Calculated properties

compound; space group; case; theory; distance between the Ir-Ir neighbours that the load stretches most (at 0% shear strain) [Å]; distance between the Ir-Ir neighbours that the load stretches most (at 1.4% shear strain) [Å]; distance between the Ir-Ir neighbours that the load stretches most (at 3.5% shear strain) [Å]; distance between the Ir-Ir neighbours that the load stretches most (at 7% shear strain) [Å]
cubic Ir; Fm-3m; fully relaxed (001)[110] shear deformation; r²SCAN; 2.718; 2.732; 2.754; 2.796